BiBO3 in P213
functional: r2SCAN meta-GGA
heat of formation: -1.91 eV atom⁻¹

MgZnSiO4 in Imma
functional: r2SCAN meta-GGA
heat of formation: -2.60 eV atom⁻¹

Cu2O4Zn in I4_1/amd
functional: r2SCAN+U
heat of formation: -0.88 eV atom⁻¹

HfTi7 in P-6m2
functional: r2SCAN meta-GGA
heat of formation: 0.03 eV atom⁻¹

Mn5O15Ta4 in P3c1
functional: HSE06 hybrid DFT
heat of formation: -2.56 eV atom⁻¹

BeO in Fm-3m
functional: r2SCAN meta-GGA
heat of formation: -2.47 eV atom⁻¹
experiment: BeO (bromellite, P63mc): formation enthalpy -598.7 kJ/mol (298 K)

GeIn2N4Zn in I-4
functional: r2SCAN meta-GGA
heat of formation: -0.18 eV atom⁻¹

Bi10Ge4O23 in P1
functional: r2SCAN meta-GGA
heat of formation: -1.48 eV atom⁻¹

C9Na2Nb2Ta7 in I4/mmm
functional: r2SCAN meta-GGA
heat of formation: -0.55 eV atom⁻¹

Cs2PtTe2 in Immm
functional: r2SCAN+rVV10
heat of formation: -0.98 eV atom⁻¹

BiMn2O6Tl in R3
functional: r2SCAN+rVV10
heat of formation: -1.70 eV atom⁻¹

BiTaO4 in P-1
functional: HSE06 hybrid DFT
heat of formation: -2.25 eV atom⁻¹

TaW2C2N in Amm2, no spin
functional: r2SCAN meta-GGA
heat of formation: -0.53 eV atom⁻¹

CdSn3O7 in P-1
functional: r2SCAN meta-GGA
heat of formation: -1.71 eV atom⁻¹

AlInSe2 in C2/c
functional: r2SCAN+rVV10
heat of formation: -0.76 eV atom⁻¹

Zr2O in Imma
functional: r2SCAN meta-GGA
heat of formation: -1.92 eV atom⁻¹

ilmenite-type GeMgO3 in R-3
functional: r2SCAN+rVV10
heat of formation: -2.42 eV atom⁻¹
experiment: GeMgO3 (phase not stated): formation enthalpy -1208.3 kJ/mol (298 K)

CsBC7 in P63/mmc
functional: DFT (PBEsol)
heat of formation: -0.12 eV atom⁻¹

CrO6Sc3 in R-3
functional: r2SCAN meta-GGA
heat of formation: -3.51 eV atom⁻¹

Mg2WMo5S8 in P1
functional: r2SCAN+rVV10
heat of formation: -0.96 eV atom⁻¹

CsIr2Sb2 in I4/mmm
functional: r2SCAN+rVV10
heat of formation: -0.37 eV atom⁻¹

CuHg2Be2InTe6 in C2
functional: r2SCAN+rVV10
heat of formation: -0.30 eV atom⁻¹

Ta8SeS in C2/m
functional: r2SCAN meta-GGA
heat of formation: -0.36 eV atom⁻¹

BiGeISe2 in P6_3mc
functional: r2SCAN+D4
heat of formation: -0.34 eV atom⁻¹